First-principles data

Compound	System	Functional	Lowest zone-center optical phonon frequency (negative if imaginary) [cm-1]	Mean high-frequency relative permittivity	Direction-averaged n(0)	Double refraction (ne − no)
vacancy-ordered double perovskite Cs2HfBr6	I4/m starting geometry	DFT (PBEsol)	29.20	3.527	1.878	0.000